Formula	Symmetry	System	Theory	Remark	Result
a-InGaZnO<sub>4</sub> at a low density of 5.53 g/cm³	-	Ga atom (bonded to 4 O; 2.60 Å from the defect) at interstitial H (charge -1; as a hydroxyl; nearest metals In at 2.6 Å, Ga at 2.6 Å, Ga at 3.1 Å, In at 3.3 Å and Ga at 3.4 Å)	HSE06 on r²SCAN geometries	such values missed their lab check; a learned potential made the glass; metals trap two of the electrons, and in HSE06 such forms are almost never as stable as charge +1	quadrupole coupling C_Q of ⁷¹Ga -22.1 MHz
the gas-phase dissociative ionization e⁻ + PtCl(CO)2 → Pt(CO)2 + Cl⁺ + 2 e⁻	-	-	ωB97M-V//ωB97X-D3(BJ)	not checked against measurements	thermochemical threshold energy at 0 K 15.13 eV
H<sub>2</sub>PO<sub>4</sub>⁻-assisted hydrolysis of the Si–O bond in Si(OH)<sub>2</sub>F-OSi(OH)<sub>3</sub> (SiO<sub>2</sub> cluster model) in aqueous solution	-	associative alternative to the lowest reaction path identified, at 1 M etchant with 3 more explicit waters	PBE0-D3(BJ)/SMD//B3LYP-D4	this method missed its lab check	Gibbs energy barrier at 25 °C (largest rise from the reactants or any minimum reached first) 66.6 kJ/mol
gas-phase reaction Al(SiH3)Cl2 → Al(SiH3)Cl + Cl	-	-	a collision-limit estimate on ωB97M(2)//PBE0-D3(BJ)	not checked against measurements	log10 of an upper bound on the high-pressure rate constant in s⁻¹ (200 °C) -36.1; log10 of an upper bound on the high-pressure rate constant in s⁻¹ (300 °C) -26.7; log10 of an upper bound on the high-pressure rate constant in s⁻¹ (400 °C) -20.2
reaction ZrBr4* → ZrBr3* + Br* on Si-terminated ZrSi2(021) (axes c < a < b)	-	-	rev-vdW-DF2	-	Zr-Br distance in the transition state (breaking bond) 3.45 Å; magnitude of the transition state's imaginary frequency (rigid slab) 38 cm-1; net Bader charge on the adsorbate in the transition state -0.47 e; zero-point correction to the forward barrier -0.01 eV
tetragonal (P42/nmc) HfO2 with Al on 6.25% of the cation sites and Nb on 6.25% of the cation sites	-	clamped to the polar phase's (001) plane at -2% biaxial strain, in its own lowest orientation, one quasi-random Hf28Al2Nb2O64 cell	LDA	not checked against measurements; the tetragonal cell is distorted, and is tetragonal only on average	calculated band gap (counting any defect levels) 3.40 eV
bare RuAl(110) surface	-	intact adsorbed SO2, 1.00 nm⁻² coverage	r²SCAN on r²SCAN+rVV10 geometries	-	work function with the adsorbate 5.54 eV
SiOCH, modeled as methylated amorphous SiO<sub>2</sub> with 2.8 Si-CH<sub>3</sub> and 1.4 OH per nm²	-	butyl(dimethylamino)dimethylsilane adsorbed, 1.45 nm² surface unit cell, gas-phase pressure of 10 Pa	transition-state theory on optB88-vdW//r²SCAN+rVV10	not checked against measurements; one patch of a glass that a learned potential made; the slab may have a lower form	log10 of the equilibrium fractional coverage by the intact molecule, ignoring reactions (250 °C) -3.1
cubic dysprosia	-	Mo interstitial (Mo<sub>i</sub>)	r²SCAN	-	distance from the Mo atom to its nearest neighbour, O (charge 0) 2.30 Å
amorphous Ga-Zn oxide (Ga:Zn = 5:1)	-	O atom (bonded to 2 Ga and 1 Zn; 3.28 Å from the defect) at an O vacancy holding one H (charge -1; as H on metal; the missing O was bonded to 2 Ga and 1 Zn; nearest metals Ga at 1.2 Å, Ga at 1.8 Å, Zn at 2.5 Å, Ga at 3.3 Å and Ga at 3.3 Å)	HSE06 on r²SCAN geometries	such values missed their lab check; a learned potential made the glass; metals trap two of the electrons, and in HSE06 such forms are almost never as stable as charge +1	quadrupole coupling C_Q of ¹⁷O 5.96 MHz
gaseous VO(OMe)3	-	name: trimethoxooxovanadium	binary-encounter-Bethe (BEB) theory on Hartree-Fock orbitals with an ωB97M-V threshold	not checked against measurements; Hartree-Fock's electronic state may differ from DFT's	peak total electron-impact ionization cross section 16.5 Å²; electron energy at the peak of the ionization cross section 91 eV
α-aluminum oxide	-	defect pair of a substitutional C impurity at the Al site and a substitutional F impurity at the O site (C<sub>Al</sub>–F<sub>O</sub>), charge 0, atom: C with 3 O at 1.49 to 1.52 Å and 1 Al at 2.11 Å, part of the defect	r²SCAN	-	Bader charge of C (ground state) 0.82 e
V_O defect in the interface region of a-Al<sub>2</sub>O<sub>3</sub> on a-In<sub>3</sub>GaZn<sub>2</sub>O<sub>8</sub>	-	z = 1.2 Å into a-Al<sub>2</sub>O<sub>3</sub> (z = 0 at interface 1), bonding neighbors: 3 Al, E<sub>F</sub> = 0 at the a-In<sub>3</sub>GaZn<sub>2</sub>O<sub>8</sub> VBM, O<sub>2</sub> molecules as chemical potential reference	HSE06	one site in one model; not checked against measurements	formation energy (charge +1) 3.70 eV; formation energy (charge 0) 6.57 eV
Mo2N	I41/amd	randomly placed Mo vacancies, 3.1 per 100 lattice sites, or 5% of the Mo sites	LDA on PBEsol geometries	the perfect host distorts too; even the perfect host changes shape in PBEsol, so it may not keep this structure	density of states at the Fermi level 0.54 states/(eV atom)
amorphous HfO<sub>2</sub> with an areal OH density of 6.7 groups/nm²	-	reaction O-H* + ZrCp(NMe2)3 → O-Zr(C5H5)(NMe2)2* + HNMe2 (first ligand exchange), slab model with a 1.19 nm² lateral cell	transition-state theory on ωB97M-V//r²SCAN+rVV10	r2SCAN+rVV10 missed its lab check on barriers; a barrierless path may exist; one patch of a glass that a learned potential made	log10 of the rate constant of crossing the barrier in s⁻¹ (from the adsorbed state, 100 °C) 10.8; log10 of the rate constant of crossing the barrier in s⁻¹ (from the adsorbed state, 200 °C) 11.2; log10 of the rate constant of crossing the barrier in s⁻¹ (from the adsorbed state, 300 °C) 11.4; log10 of the rate constant of crossing the barrier in s⁻¹ (from the adsorbed state, 400 °C) 11.6
cubic silicon (Si)	Fd-3m, No. 227	[111] tensile test at a constant confining pressure of 4 GPa, other stresses relaxed, stress and strain measured from the hydrostatically compressed state	RPBE	-	true tensile stress (at 1% tensile strain) 1.84 GPa; true tensile stress (at 2.5% tensile strain) 4.54 GPa; true tensile stress (at 5% tensile strain) 8.86 GPa; true tensile stress (at 7.5% tensile strain) 12.8 GPa; true tensile stress (at 10% tensile strain) 16.3 GPa; true tensile stress (at 12.5% tensile strain) 19.2 GPa
CH3CCH2N(CH3)CH3 adsorbed on Al/Ni-terminated NiAl(110)	-	-	rev-vdW-DF2	-	net Bader charge on the adsorbate -1.03 e; work function change on adsorption (one adsorbate per 0.94 nm²) -1.10 eV; highest harmonic wavenumber of the adsorbate 3028 cm-1
gas-phase dissociative ionization e⁻ + TeEt2 → TeEt + C2H5⁺ + 2 e⁻	-	-	B2GP-PLYP-D3(BJ)//ωB97X-D3(BJ)	not checked against measurements	thermochemical threshold energy at 0 K 10.18 eV
In(CF<sub>3</sub>)<sub>2</sub>⁻ formation through loss of neutral CF<sub>3</sub> in DEA to gaseous In(CF<sub>3</sub>)<sub>3</sub>	-	-	r²SCAN-D4//ωB97X-D3(BJ)	not checked against measurements	thermochemical threshold energy at 0 K -0.59 eV
hydrogenated amorphous silicon carbonitride (SiCN:H) with 39% H (modelled as Si36N22C28H54)	-	one Ne atom, at one cell's lowest site, centred 2.41 Å from the nearest atom of the undisturbed glass, closest contact Ne to H 2.54 Å, at rest	r²SCAN+rVV10	the glass is a bond-switching model	Bader charge of Ne -0.02 e; largest displacement of an atom of the glass 0.20 Å; strain energy of the glass 0.01 eV
amorphous oxide with a metal composition of In:Ga:Zn = 1:3:2	-	O atom (bonded to 2 Ga and 1 Zn; to 1 In, 2 Ga and 1 Zn without the defect; 2.58 Å from the defect) at an O vacancy holding one H (charge -1; as H on metal; the missing O was bonded to 2 In and 1 Ga; nearest metals Ga at 1.8 Å, In at 1.8 Å, In at 2.0 Å, Ga at 3.2 Å and Ga at 3.2 Å)	HSE06 on r²SCAN geometries	such values missed their lab check; a learned potential made the glass; it may ionize in a larger cell; metals trap two of the electrons, and in HSE06 such forms are almost never as stable as charge +1	quadrupole coupling C_Q of ¹⁷O 5.94 MHz
amorphous As2Se3	-	reaction As-Se + H2O → As-OH + H-Se of one molecule with one As-Se bond, at one 2.5 Å bond picked as typical, with the attacked As bonded to 3 Se, and the leaving Se to 2 As at an angle of 88° to the bond	rev-vdW-DF2 on r²SCAN+rVV10 geometries	barely checked against measurements; a learned potential made the glass; probably about 0.2 eV too low, to judge by coupled cluster on molecules; the attacked bond doesn't fully break	transition-state energy (relative to the free gas and the empty glass) 1.14 eV; activation barrier (from the molecule's lowest state beside the bond) 1.06 eV
equilibrium in water between reactants [MoF<sub>6</sub>(OH)]⁻ + HF and products [MoF<sub>7</sub>]⁻ + H<sub>2</sub>O	-	-	r²SCAN-D4/SMD//B3LYP-D4 with no outer waters	not checked against measurements, and ωB97M-V/SMD's mean absolute error on binding constants is 8.1 log units	log10 of the equilibrium constant at 25 °C 1.7
initially bare β-Si<sub>3</sub>N<sub>4</sub>(10-10) surface after substitution of 3 Cl for each of 4.5 N atoms per nm²	-	reaction N(surface) + 3 HCl(g) → 3 Cl(surface) + NH3(g), periodic surface cell, 1.32 nm² in area	HSE06//r²SCAN+rVV10	not checked against measurements; a rebuilt layer, which a real surface needn't reach	mean reaction energy (from zero up to this coverage) -3.92 eV; mean reaction energy (from 3.0 per nm² up to this coverage) -3.80 eV
the gas-phase dissociation RhMe3⁻ → RhMe2 + CH3⁻	-	-	ωB97M-V//ωB97X-D3(BJ)	not checked against measurements	dissociation energy at 0 K 2.80 eV
the gas-phase dissociation Ni(CO)2(NH3) → Ni(CO)2 + NH3	-	-	CCSD(T)//ωB97X-D3(BJ)	not checked against measurements	bond dissociation energy at 0 K 1.07 eV
an adlayer of CH2CHCH2 on Si-terminated NiSi2(111)	-	1.15 nm² cell	optB88-vdW//rev-vdW-DF2	not checked against measurements; the surface itself rearranges; a forced packing, past saturation	mean formation energy per adsorbate (8.7 per nm², against CH4(g) and H2(g)) 3.18 eV; mean formation energy per adsorbate (9.5 per nm², against CH4(g) and H2(g)) 3.61 eV
wurtzite ZnO containing 16.7 at.% beryllium relative to total cations	-	zero pressure, one Zn<sub>40</sub>Be<sub>8</sub>O<sub>48</sub> SQS	LDA	not checked against measurements	longitudinal sound speed along c at open circuit 6.96 km/s
amorphous In-Zn-O with In:Zn = 5:1	-	O atom (bonded to 4 In at 2.08 to 2.34 Å), defect-free, melt-quenched sample 2	HSE06 on r²SCAN geometries	such values missed their lab check; a learned potential made the glass	quadrupole coupling C_Q of ¹⁷O 2.86 MHz
2H-MoSe2	P63/mmc	Br on Se's site	r²SCAN+rVV10 with HSE06 band edges	this method missed its lab check on levels	zero phonon line (hole capture at charge 0) 1.05 eV; relaxation energy (hole capture at charge 0) 0.10 eV; mean phonon energy (hole capture at charge 0) 26 meV; lower bound on the Huang Rhys factor (hole capture at charge 0) 3.8; classical barrier to nonradiative capture (hole capture at charge 0) 2.24 eV; emission width at 300 K (hole capture at charge 0) 0.18 eV
CH<sub>3</sub>CH<sub>2</sub>CH<sub>2</sub>CH* dissociation to CH<sub>3</sub>CH<sub>2</sub>CH<sub>2</sub>C* + H* at the (211) surface of iridium	-	-	rev-vdW-DF2	not checked against measurements	reaction energy (each species adsorbed separately) -0.58 eV
diamond-cubic germanium	-	defect pair of substitutional B and substitutional Sn (B<sub>Ge</sub>–Sn<sub>Ge</sub>), experimental lattice constants, q = -1	r²SCAN	-	Bader charge of Ge (mean over 3 atoms 2.7 Å from the defect's centre) 0.12 e; Bader charge of Ge (mean over 3 atoms 3.3 Å from the defect's centre) -0.11 e; Bader charge of Ge (mean over 5 atoms 4.0 Å from the defect's centre) -0.01 e; Bader charge of Ge (mean over 3 atoms 4.8 Å from the defect's centre) -0.01 e